Calculated properties

At the TASK level, Ag2SiO3 in P212121 shows a calculated difference between the minimum direct gap and the fundamental gap with the TASK functional of 0.00 eV.